compound	symmetry	theory	result
Bi2Be3P4	P-1, triclinic	r2SCAN+rVV10	cohesive energy 3.67 eV/atom; states at Fermi level 0.048 per eV per atom
MnHf2MoN2	Pmma	DFT (r2SCAN)	largest atomic moment 2.64 μB; magnetisation 0.00 T; size of the spin polarisation at Fermi level 0.00 %; lead of parallel spins over the best other order -103 meV per magnetic atom
CuIrTi6	P21/m, monoclinic	DFT (r2SCAN)	volume 15.7 Å³ per atom
Sb5B22N22H2Br7F2	P1, triclinic	r2SCAN+rVV10	net magnetic moment 0.00 μB per atom